DFT results

| Crystal | Space group | Method | Volume [Å³ per atom] |
|---|---|---|---|
| WCuRbS4 | I-4 | r²SCAN | 26.1 |